First-principles data

| compound | case | functional | remark | enthalpy at 298 K with respect to the infinitely separated reactants [kJ/mol] |
|---|---|---|---|---|
| gas-phase pre-insertion complex of RhH(CO)4 and SiHCl leading to Rh(SiH2Cl)(CO)4 | S = 0 | PBE0-D3(BJ)//ωB97X-D3(BJ) | not checked against measurements | -43.2 |
| the product complex of the gas-phase ligand exchange SiH3N(CH3)2 + BBr3 → SiH2BrN(CH3)2 + BHBr2 | singlet | PBE0-D3(BJ)//ωB97X-D3(BJ) | not checked against measurements | -151.8 |
| reactant complex of the gas-phase abstraction Rh(MeCp)(chd) + CH3 → Rh(cyclo[C(CH2)CHCHCHCH])(chd) + CH4 | doublet; chd: 1,3-cyclohexadiene | PW6B95-D3(BJ)//ωB97X-D3(BJ) | not checked against measurements | -3.3 |
| reactant-side complex of the gas-phase abstraction Ta(N(CH3)2)5 + OH = Ta(CH3NCH2)(N(CH3)2)4 + H2O | 2S+1 = 2 | PBE0-D3(BJ)//ωB97X-D3(BJ) | not checked against measurements | -215.0 |
| complex of PtH2(CO)2 with AlH2Cl formed when PtHCl(CO)2 and AlH3 exchange ligands in the gas phase | S = 0 | ωB97M-V//ωB97X-D3(BJ) | not checked against measurements | -186.4 |
| encounter complex in the gas-phase protolytic reaction of ScBrF2 with HF yielding ScF3 and HBr | S = 0 | r2SCAN-D4//ωB97X-D3(BJ) | not checked against measurements | -84.4 |
| intermediate of the gas-phase ligand exchange Nb(N(CH3)2)5 + BH3 → NbH(N(CH3)2)4 + BH2N(CH3)2 | singlet, with both the reactant and the product bonds | PBE0-D3(BJ)//ωB97X-D3(BJ) | not checked against measurements | -182.6 |
| the reactant complex of the gas-phase abstraction WOF4 + SiCl3 → WOF3 + SiCl3F | doublet | r2SCAN-D4//ωB97X-D3(BJ) | not checked against measurements; strong spin-orbit coupling is left out | -22.7 |
| complex of Al(CH3)ClF with SiF3CH3 formed when Al(CH3)2Cl and SiF4 exchange ligands in the gas phase | S = 0 | PW6B95-D3(BJ)//ωB97X-D3(BJ) | not checked against measurements | -110.7 |
| intermediate of the gas-phase oxidative addition Rh(EtCp) + GeH4 → RhH(EtCp)(GeH3) | triplet PES, product bonds already made and reactant bonds still in place | ωB97M-V//ωB97X-D3(BJ) | not checked against measurements | -104.9 |
| the reactant complex of the gas-phase abstraction Cu(dmap)2 + OH → Cu(CH3N(CH2)CH2CH(CH3)O)(dmap) + H2O | singlet; dmap: 1-dimethylamino-2-propoxide | ωB97M-V//ωB97X-D3(BJ) | not checked against measurements | -83.7 |
| encounter complex in the gas-phase silyl-transfer reaction between PtCl2(CO)2 and Si2Cl6 yielding Pt(SiCl3)Cl(CO)2 and SiCl4 | S = 0 | PBE0-D3(BJ)//ωB97X-D3(BJ) | not checked against measurements | -20.2 |
| an intermediate of the gas-phase ligand exchange Ti(CH3)3Br + Al(CH3)3 → Ti(CH3)4 + Al(CH3)2Br | singlet, with both the old and the new bonds, off the path | PBE0-D3(BJ)//ωB97X-D3(BJ) | not checked against measurements | -29.5 |
| the product complex of the gas-phase ligand exchange NbF5 + GeH4 → NbHF4 + GeH3F | singlet | ωB97M-V//ωB97X-D3(BJ) | not checked against measurements | 57.3 |
| pre-reaction complex of the gas-phase ligand exchange PtF6 + SiH3N(CH3)2 → Pt(N(CH3)2)F5 + SiH3F | total spin 1 | ωB97M-V//ωB97X-D3(BJ) | not checked against measurements; strong spin-orbit coupling is left out | -283.4 |
| the reactant complex of the gas-phase protolysis SiF(OH)3 + H2O → Si(OH)4 + HF | singlet | PW6B95-D3(BJ)//ωB97X-D3(BJ) | not checked against measurements | -27.8 |
| intermediate of the gas-phase reaction Ru(cyclo[CHCHCHCHN])(EtCp) + Si(CH3)(OSiH3)3 → Ru(cyclo[CHCHCHCHN])(CH3) + Si(OSiH3)3(cyclo[C(CH2CH3)CHCHCHCH]) | singlet, whose only reacting bonds are the old Ru-C and the new Ru-C; second reactant: a molecular model of a methyl; surface modeled: a low-k organosilicate | ωB97M-V//ωB97X-D3(BJ) | not checked against measurements | 183.6 |
| product complex of the gas-phase ligand exchange Rh(hfac)(CO)2 + SiH2Cl2 → RhH(CO)2 + SiHCl2OC(CF3)(CHC(CF3)(O)) | singlet; hfac: hexafluoroacetylacetonate | ωB97M-V//ωB97X-D3(BJ) | not checked against measurements | 0.6 |
| reactant complex of the gas-phase ligand exchange Ir(Me-amd)(CO)2 + AlH3 → IrH(CO)2 + AlH2(Me-amd) | singlet; Me-amd: N,N'-dimethylacetamidinate | PW6B95-D3(BJ)//ωB97X-D3(BJ) | not checked against measurements | -104.8 |
| product complex of the gas-phase abstraction Ni(Me-amd)2 + OH → Ni(CH3NC(CH3)NCH2)(Me-amd) + H2O | doublet; Me-amd: N,N'-dimethylacetamidinate | PBE0-D3(BJ)//ωB97X-D3(BJ) | not checked against measurements | -170.1 |
| intermediate of the gas-phase silylation Rh(hfac)(CO)2 + SiHCl3 → Rh(SiCl3)(CO)2 + Hhfac | singlet, whose only reacting bonds are the old Rh-O and the new Rh-Si; Hhfac: hexafluoroacetylacetone (enol), hfac: hexafluoroacetylacetonate | PBE0-D3(BJ)//ωB97X-D3(BJ) | not checked against measurements | -4.0 |
| the reactant complex of the gas-phase abstraction Ga(C2H5)3 + CH3 → Ga(C2H4)(C2H5)2 + CH4 | doublet | ωB97M-V//ωB97X-D3(BJ) | not checked against measurements | -21.7 |
| complex of InClF2 with SiF(CH3)3 formed when InF3 and SiCl(CH3)3 exchange ligands in the gas phase | S = 0 | PBE0-D3(BJ)//ωB97X-D3(BJ) | not checked against measurements | -171.0 |
| an intermediate of the gas-phase ligand exchange Ir(acac)(CO)2 + GeH4 → IrH(CO)2 + GeH3OC(CH3)(CHC(CH3)(O)) | singlet, whose only reacting bonds are the old Ir-O and the new Ir-H, off the path; acac: acetylacetonate | PW6B95-D3(BJ)//ωB97X-D3(BJ) | not checked against measurements | -20.8 |
| complex of RhH(PF3)2 with SiCl(CH3)3 formed when RhCl(PF3)2 and SiH(CH3)3 exchange ligands in the gas phase | S = 0 | PBE0-D3(BJ)//ωB97X-D3(BJ) | not checked against measurements | -109.2 |
| the reactant complex of the gas-phase ligand exchange Mo(CH2CHCH2)Cp(CO)2 + AlH(CH3)2 → MoHCp(CO)2 + Al(CH2CHCH2)(CH3)2 | singlet | PBE0-D3(BJ)//ωB97X-D3(BJ) | not checked against measurements | -51.5 |
| product complex of the gas-phase protolysis Rh(Me-amd)(CO)2 + CH3SH → Rh(CH3S)(CO)2 + HMe-amd | singlet; HMe-amd: N,N'-dimethylacetamidine, Me-amd: N,N'-dimethylacetamidinate | ωB97M-V//ωB97X-D3(BJ) | not checked against measurements | -96.9 |
| intermediate of the gas-phase protolysis Ru(C2H5)Cp(CO)2 + H2O2 → Ru(OOH)Cp(CO)2 + C2H6 | singlet, in which the incoming O or N is bound to a CO's carbon | PW6B95-D3(BJ)//ωB97X-D3(BJ) | not checked against measurements | 19.5 |
| intermediate in the gas-phase exchange of ligands between WOF4 and In(CH3)3 to give WO(CH3)F3 and In(CH3)2F | singlet, with both the reactant and the product bonds | PW6B95-D3(BJ)//ωB97X-D3(BJ) | not checked against measurements | -35.8 |
| complex between the products HfH4 and CH3OH of the gas-phase HfH3(CH3O) + H2 protolysis | S = 0 | PW6B95-D3(BJ)//ωB97X-D3(BJ) | not checked against measurements | 142.7 |
| intermediate in the gas-phase exchange of ligands between NiCl2 and SiH2Cl2 to give NiHCl and SiHCl3 | triplet PES, product bonds already made and reactant bonds still in place | r2SCAN-D4//ωB97X-D3(BJ) (ωB97X-V for some structures) | not checked against measurements | 9.2 |
| product complex of the gas-phase ligand exchange Ru(acac)2(CO)2 + Al(CH3)2Cl → Ru(acac)Cl(CO)2 + Al(acac)(CH3)2 | singlet; acac: acetylacetonate | r2SCAN-D4//ωB97X-D3(BJ) | not checked against measurements | -102.4 |